Calculated properties

With transition-state theory on optB88-vdW//r2SCAN+rVV10, we obtain for the reaction Mo(NtBu)2(NMe2)2 → Mo(NtBu)2(NMe2)* + NMe2* (Mo(NtBu)2(NMe2)2 = bis(tert-butylimido)bis(dimethylamido)molybdenum) at a full inhibitor layer of aniline (bound by aniline → C6H6N* + ½ H2; 4.5 per nm²), less one molecule per cell, on bare (100) face of TiN (1.78 nm² slab cell, gas phase at 10 Pa) (remark: not checked against measurements; a higher saddle may lie on the way; from a constrained structure, not a true saddle; other bonds change too; the inhibitors move aside, over an unknown barrier; with estimated vibrations) a log10 of the net rate per site in s⁻¹, ignoring competing reactions (150 °C) of -33.0, a log10 of the net rate per site in s⁻¹, ignoring competing reactions (250 °C) of -28.1 and a log10 of the net rate per site in s⁻¹, ignoring competing reactions (350 °C) of -24.8.
With PBEsol ΔSCF on r2SCAN+rVV10 geometries, we obtain for a Cl atom (bonded to W, and to Ni of the surface) of intact adsorbed WOCl4 on bare NiSi(010), in the setting Pnma, whose b is the shortest axis (coverage 0.89 per nm²) (remark: not checked against measurements; the thin slab distorts; the surface is metastable, as it has a lower form; at best metastable, as a reacted form is lower) a core-level Cl 2p3/2 binding-energy shift (relative to Cl bonded to W in gaseous WOCl4, after adding the adsorbate-free surface's work function) of -2.59 eV.
Calculations on As-site B in zinc-blende AsGa with DD-RSH-CAM (remark: a further charge may be stable) yield a highest stable charge of 0.00 e and a lowest stable charge of -2 e.
With transition-state theory on optB88-vdW//r2SCAN+rVV10 (no better than guessing on published processes), we obtain for the initial uptake of tricarbonyl(trimethylenemethane)ruthenium after the inhibitor aniline (100 Pa; a layer with a one-molecule gap in each cell wherever it stays) on bare Ru(0001) vs. a-SiO$_{2}$ (4.1 OH/nm²) (precursor pressure at the surface 10 Pa) (remark: r2SCAN+rVV10 missed its lab check on sticking probabilities; first steps on ideal surfaces, not a film's selectivity; one patch of a glass that a learned potential made; the reference surface relaxed to a lower form; the slab has a lower form; this approach missed its lab check on selectivity; uptake on Ru(0001) may be too high) a log10 of the uptake rate on Ru(0001) over that on SiO2 (150 °C) of 4.6.
With r2SCAN+rVV10//rev-vdW-DF2, we obtain for *CH$_{3}$C(C)CH$_{2}$ → *CH$_{3}$C(C)CH + *H over Mo(110) (remark: the same calculation in rev-vdW-DF2 missed its lab check) an activation barrier from the adsorbed reactant of 0.46 eV.
With RPBE + a Boltzmann size-effect model, we obtain for CsCl-type RuSi (orientation-averaged, single crystal, diffuse surface scattering (p = 0)) (remark: not checked against measurements; its bulk resistivity comes from a calculation that missed its lab check) a square-wire resistivity at 295 K (5 nm wide) of 37.5 μΩ cm, a square-wire resistivity at 295 K (10 nm wide) of 21.5 μΩ cm, a square-wire resistivity at 295 K (20 nm wide) of 13.2 μΩ cm and a square-wire resistivity at 295 K (50 nm wide) of 8.10 μΩ cm.
Calculations on a pair made of Si-site C and Si-site P in β-N$_{4}$Si$_{3}$ (lowest-energy configuration for each charge state) with HSE06 (remark: not checked against measurements) yield a change in formation energy at a hydrostatic volume change of -1.5% (charge +1, Fermi level at the valence band top) of -196 meV, a change in formation energy at a hydrostatic volume change of +1.5% (charge +1, Fermi level at the valence band top) of 182 meV, a change in formation energy at -2% biaxial strain in the (001) plane (charge +1, Fermi level at the valence band top) of -129 meV, a change in formation energy at +2% biaxial strain in the (001) plane (charge +1, Fermi level at the valence band top) of 15 meV, a change in formation energy at -1% strain under uniaxial stress along [100] in the most favourable orientation (charge +1, Fermi level at the valence band top) of -107 meV and a change in formation energy at +1% strain under uniaxial stress along [100] in the most favourable orientation (charge +1, Fermi level at the valence band top) of -67 meV.
Calculations on the band of the O-H stretch of hydrogen-bonded OH bonded to Si (the lower in wavenumber of 2 such; one mode per cell) at the reacting site after the step O-H* + SiPh(OMe)3 → O-SiPh(OMe)2* + MeOH on α-cristobalite SiO2(101) with 4.9 single silanols per nm² (1.6 nm² cell) with PBEsol (remark: not checked against measurements; the product may have lower forms; rough, from few k-points) yield an infrared intensity (per cell, summed over both in-plane directions) of 1600 km/mol.